We ran r2SCAN meta-GGA on interstitial O near the SiO2/Al0.25Ga0.75N interfaces on both polar faces (0.5 Å into the amorphous SiO2 from interface 2, the N face, (000-1), of Al0.25Ga0.75N against SiO2, bonded to 1 Ga + 1 Si at charge +2, bonded to 1 Ga + 1 Si at charge -2) (remark: one site in one model; the defect moves or rebonds away from this site; its depth differs with its charge; the same calculation in HSE06 missed its lab check) and found that its effective correlation energy U for defect charge q = 0 is 2.46 eV.